Calculated properties

r2SCAN+D3(BJ) run on C6H8N2 in P21/c finished: energy of formation = -0.09 eV/atom
LDA run on Sr2MgI6 in C2/m (remark: doubtful: it includes the strain energy of another functional's geometry) finished: energy of formation = -1.81 eV/atom
HSE06 run on rhombohedral Bi2AlSe4 in #166 (remark: doubtful: it includes the strain energy of another functional's geometry) finished: energy of formation = -0.39 eV/atom
AM05 run on Ba2HfMoO6 in Fm-3m (remark: doubtful: it includes the strain energy of another functional's geometry) finished: energy of formation = -2.81 eV/atom
r2SCAN+rVV10 run on awaruite (FeNi3) finished: energy of formation = -0.13 eV/atom
r2SCAN+D4 run on hexagonal ordered Rb2K0.5Na0.5Bi in #187 (remark: doubtful: it includes the strain energy of another functional's geometry) finished: energy of formation = -0.46 eV/atom
r2SCAN run on WMo2O6 in C222 (remark: doubtful: it includes the strain energy of another functional's geometry) finished: energy of formation = -1.56 eV/atom
PBEsol run on monoclinic Ti2PdCu in #6 finished: energy of formation = -0.32 eV/atom
SCAN run on tetragonal In2NaAgSe4 in #121 (remark: doubtful: it includes the strain energy of another functional's geometry) finished: energy of formation = -0.69 eV/atom
PBEsol run on LaAu2Si2 in P4/nmm finished: energy of formation = -0.71 eV/atom
PET-MAD-S 1.6 (machine-learned potential) run on HgBe4S3Se2 in Imm2 finished: energy of formation = -0.88 eV/atom
r2SCAN run on rhombohedral CrCaBr6 in #148 finished: energy of formation = -1.40 eV/atom